{"formula": "V2Te3", "sg": "R-3", "xc": "DFT-LDA", "atomic volume [Å^3/atom]": 22.5}
{"formula": "WO3", "sg": "Pm-3m", "case": "(110)-plane biaxial strain: -3%", "xc": "rSCAN", "wavenumber of the lowest-lying optical phonon at the Brillouin zone centre (negative if imaginary) [cm^-1]": -309.3}
{"formula": "Sc2YN3", "sg": "Immm", "xc": "DFT (PBE)", "compression modulus [GPa]": 181}
{"formula": "InGaO3", "sg": "Cm", "case": "strained +2.25% in shear between [010] and [100]", "xc": "DFT (PBE)", "conduction-band effective mass [m_0]": 0.16}